Computed values

CsLuTe2 (P63/mmc) | CAM-B3LYP+SOC (remark: without LO-TO splitting) | highest-frequency Γ mode without LO–TO splitting: 158 cm-1
NbW3S4Se4 (Imm2), +2% [001] uniaxial strain | r2SCAN+D3(BJ) | mean density of states in a window of roughly ±0.4 eV centred on E_F: 0.283 states/eV per atom | strain-induced change in total energy: 4.829 meV/atom | uniaxial normal stress (compression negative): 3.807 GPa
Ba6InAu (I4/mmm) | HSE06 | computed band-gap energy: 0.00 eV
RuFeP2 (P21/m), (001) biaxial strain, ε = +0.5% | PBEsol | mean density of states in a window of roughly ±0.2 eV centred on E_F: 0.466 states/eV per atom | spin polarization ratio near the Fermi energy: -31.60 % | maximum local spin moment: 0.307 μB | strain-induced change in total energy: 0.717 meV/atom | average in-plane normal stress (+ tensile, − compressive): 1.931 GPa